Formula & Symmetry & Method & Remark & Enthalpy of mixing ΔH_mix from the C2/c end members Zn2As2O7 and Cd2As2O7 [meV per atom] \\
\hline
monoclinic ordered Zn0.5Cd1.5As2O7 & C2 & MACE-MPA-0 (machine-learned potential) & doubtful: the cell and its end members may not have kept one structure & 3.353 \\
monoclinic CdZnAs2O7 & Cc & MACE-MPA-0 (machine-learned potential) & doubtful: the cell and its end members may not have kept one structure & 11.31 \\